Calculated properties

| Crystal | Case | Method | Remark | Ionisation energy of the positively polarised face [eV] | Ionisation energy I of the surface with negative bound charge [eV] | Electron affinity of the positive polar surface [eV] | Electron affinity (EA) on the face with negative polarisation charge [eV] | Calculated band-gap energy (counting any surface states) [eV] |
|---|---|---|---|---|---|---|---|---|
| free-standing (111) slab of polar orthorhombic (Pca21) ZrO$_2$ with 5 cation layers | c as the polar axis, biaxial strain of -3%, OH⁻/H⁺ adsorbed on the positive/negative polar surfaces, 1 each per 43 Å² | r2SCAN+rVV10 | not checked against measurements; sensitive to the arrangement of H; the k-mesh can miss a band edge | 6.49 | 6.57 | 2.20 | 2.28 | 4.29 |